| crystal | method | remark | result |
|---|---|---|---|
| F diffusion along the Σ13 (31-40)[0001] symmetric tilt grain boundary in hcp Ru | r2SCAN meta-GGA | this method missed its lab check | activation energy including any defect formation (along [0001]) 1.19 eV; activation energy including any defect formation (along [5-720]) 1.87 eV; activation energy in the easiest direction minus the bulk's -0.75 eV; activation energy in the easiest direction minus the bulk's, plus the segregation energy -2.61 eV |
| (O2)_i in amorphous In–Ga–Zn–O (In:Ga:Zn = 5:1:3) | HSE06 hybrid DFT | a learned potential made the glass; not checked against measurements, and a related check on crystals missed | standard deviation over sites beside voids of the transition level (0/-1) 0.40 eV |